DFT results

Hf4GaC2 (P63/mmc, hexagonal); r²SCAN; total magnetic moment per atom 0.00 μB/atom
vertical WSTe/MoSeS heterostructure of monolayers; r2SCAN+rVV10 with HSE06 band edges (remark: unreliable, as it has next to no gap); Ec(WSTe) - Ec(MoSeS) 1.14 eV
Ni(001) bonded to Al2O3(0001) (corundum type); r2SCAN+rVV10; interfacial separation 1.76 Å
F-43m ZnTe(110) on Pm-3m BaSnO3(110), fit 2; r2SCAN+rVV10; work of separation 1.12 J/m2; shortest film–substrate distance 1.97 Å; interface dipole potential step ΔV 0.765 eV
cubic BN(110) covered by Dy2O3(110); r2SCAN+rVV10; work of separation 1.84 J/m2; shortest film–substrate distance 1.48 Å; interface dipole potential step ΔV -3.03 eV
Ta3Mo on a-HfO2; r²SCAN (remark: a learned potential made the glass; this method failed a lab check: effective work function on HfO₂); EWF 3.75 eV
Xe(100)/Tl2PtCl6(100) heterointerface; r2SCAN+rVV10 with HSE06 band edges; Ev(Xe) - Ev(Tl2PtCl6) -1.05 eV; Ec(Xe) - Ec(Tl2PtCl6) 3.36 eV
Li2SiS3 (Cmc21, orthorhombic); r²SCAN; shear modulus G 19 GPa; elastic modulus (E) 49 GPa
HfGe2(010) covered by In(110); r2SCAN+rVV10; work of separation 1.68 J/m2; shortest film–substrate distance 2.82 Å; junction contact potential 0.195 eV
P213 OsSi(100) on Fd-3m Si(111), fit 2; r2SCAN+rVV10; work of separation 3.53 J/m2; shortest film–substrate distance 2.41 Å; interface dipole potential step ΔV 0.221 eV
MgO(100) covered by TaB2(10-11); r2SCAN+rVV10; shortest film–substrate distance 2.40 Å; interface dipole potential step ΔV 1.75 eV
Gd2Sn2O7(110)/Gd3GaO6(110) heterointerface; r2SCAN+rVV10 with HSE06 band edges (remark: 4f levels left out); Ev(Gd2Sn2O7) - Ev(Gd3GaO6) -0.788 eV; Ec(Gd2Sn2O7) - Ec(Gd3GaO6) -1.56 eV